{"compound": "SnCs2Br4I2", "space_group": "I4/mmm, #139", "method": "DFT-r2SCAN", "average volume per atom [A^3/atom]": 40}
{"compound": "GaFe7", "space_group": "I4/mmm, #139", "method": "BLYP", "electronic density of states near the Fermi level (within about 0.2 eV) [states/eV per atom]": 1.095, "degree of spin polarisation around EF [%]": -1.07, "maximum spin magnetic moment on a single atom [μB]": 2.263}
{"compound": "NbCoNi", "space_group": "Cmcm", "method": "DFT-HSE06", "electronic density of states near the Fermi level (within about 0.2 eV) [states/eV per atom]": 0.426, "GH [GPa]": 89.90, "E_VRH [GPa]": 239.6, "ν_VRH": 0.333, "aggregate compressional wave velocity VP [km s⁻¹]": 6.234, "polycrystalline shear wave velocity [km s⁻¹]": 3.123}
{"compound": "Ni3Fe3Cu2", "space_group": "Cmmm", "method": "TM", "electronic density of states near the Fermi level (within about 0.2 eV) [states/eV per atom]": 0.700, "degree of spin polarisation around EF [%]": -55.21, "maximum spin magnetic moment on a single atom [μB]": 2.833}